formula & space group & system & functional & remark & result & experiment \\
\hline
GeCrTe3 & - & sheet & HSE06 & - & maximum spin magnetic moment on a single atom 3.338 Bohr magnetons & - \\
W4S3Se4Te & P3m1 & - & r2SCAN+D3(BJ) & - & cell length a 3.274 angstrom; cell length c 25.95 angstrom & - \\
trigonal Ge$_{3}$N$_{4}$ & P31c & neutral vacant nitrogen site (site 2 of 4), supercell of 28 atoms, under germanium-rich conditions & PBE & - & E$_{f}$ 2.4 eV & - \\
BaIn$_{4}$ & - & (100) thin film, approx. thickness 7 Å, Mg instead of the outermost In & r2SCAN+rVV10 & - & work function 3.5 eV & - \\
GaAlPSb & I212121 & Ge substituting for P, 25% Ge & LDA & - & calculated E$_{LUMO}$ − E$_{HOMO}$ 0.000 eV & - \\
W3MoS5Se3 & P3m1 & As substituting for Se (site 1 of 3), 1 in 9 & SevenNet-0+D3(BJ) (machine-learned potential) & - & substitution energy E$_{sub}$ 0.9 eV & - \\
cubic LiPd$_{2}$Sb & Fm-3m & - & WC & - & volume 16 Å^3/atom & - \\
(010) orthorhombic B$_{2}$NbW surface & Amm2 & film 9.6 angstroms in thickness & PBE & - & density of states N(E) averaged over approximately E$_{F}$ ± 0.2 eV 0.553 states/eV per atom & - \\
monoclinic S$_{5}$TeW$_{3}$ & Cm & 2D form, N = 2 layers & PBE+D3(BJ) & doubtful & ionization potential (IP) 4.4 eV & - \\
(001) C11b NbSi$_{2}$ surface & - & film 12.2 angstroms in thickness & PW91 & - & calculated E$_{g}$ 0.0 eV & bulk NbSi2 (phase not stated): band gap 0 eV (metallic, no gap) \\
orthorhombic CTe$_{2}$Ti$_{2}$ & Fmmm & - & HSE06 & - & calculated E$_{g}$ 0.0 eV & - \\
hexagonal CGeSi$_{2}$ & P6$_{3}$mc & neutral germanium-on-silicon antisite defect (4-fold site), 32-atom host supercell & r2SCAN & - & density of states N(E) averaged over approximately E$_{F}$ ± 0.4 eV 0.171 states/eV per atom & - \\
monoclinic Bi$_{7}$Sb & C2/m & short dopant–dopant distance & PBEsol & doubtful & density of states N(E) averaged over approximately E$_{F}$ ± 0.4 eV 0.219 states/eV per atom & - \\
orthorhombic GeO$_{8}$Sn$_{3}$ & Pmmm & neutral interstitial fluorine, 24-atom host supercell & PW91 & - & total spin moment m$_{s}$ of the cell 1 Bohr magnetons; maximum spin magnetic moment on a single atom 0.422 Bohr magnetons & - \\
orthorhombic As$_{6}$GaIn$_{5}$ & Amm2 & neutral vacant indium site (next to 6 As, 1 Ga and 1 In), 24-atom host supercell & r2SCAN & - & density of states N(E) averaged over approximately E$_{F}$ ± 0.4 eV 0.313 states/eV per atom & - \\
hexagonal AsSr & P-62m & - & PBE & doubtful: it includes the strain energy of another functional's geometry & ΔH$_{f}$ -1.2 eV atom⁻¹ & - \\